DFT results

Compound; Space group; Case; Method; Remark; Result
NaAg7Ga8Se8S8(101) surface; No. 1; -; r2SCAN; -; surface formation energy 0.4 J/m²
CaIn2S4; No. 74; -; r2SCAN; -; incompressibility 68 GPa
NaNb3O8; No. 59; -; HSE06; -; theoretical bandgap energy 4.2 eV
Ba8CrNb7O28; No. 8; -; r2SCAN; the magnetic order is undecided; magnetic moment per atom 0.0 μB per atom
ScTi4N5; C2/m; -; r2SCAN; -; formation energy per atom -2.0 eV/atom
Hf5NbN6; No. 12; -; PBEsol; -; "density 13.13 g cm⁻³; ΔE vs. competing phases 28 meV/atom; DOS at the Fermi level 0.29 per eV per atom"
CuNiV4O12; No. 5; -; r2SCAN, at 300 K with vibrations; -; vibrationally corrected r²SCAN volume at room temperature 13.03 Å³/atom
Cs2LiGaP2; No. 72; -; r2SCAN+rVV10; -; formation energy per atom -0.7 eV/atom
Nb2AlB6; No. 191; -; r2SCAN; -; "G 178 GPa; elastic modulus (E) 436 GPa"
PbTe2; No. 164; -; vdW-DF3-opt2; -; energy cost of exfoliation per unit area (ΔE_exf) 49.2 meV Å⁻²
FeNi12Ge3; No. 229; -; r2SCAN; -; incompressibility 213 GPa
SrSmCoO4; No. 107; -; r2SCAN+U; -; formation energy per atom -2.7 eV/atom
Tl24PbHg7Br40; No. 119; -; HSEsol; -; average volume per atom 32 Å³/atom
HoTe3; Cmcm; -; r2SCAN+D4; 4f moments left out; magnetic moment per atom 0.0 μB per atom
Ca3Ga3TaSi2O14; No. 150; -; the study of doping limits (r2SCAN, against HSE06's band edges); -; "n-type doping limit (E_CBM − EF) 1.50 eV; p-type pinning level E_pin − E_VBM 2.09 eV"
La2CrO6(310) surface; No. 15; no spin; r2SCAN; -; surface formation energy 0.6 J/m²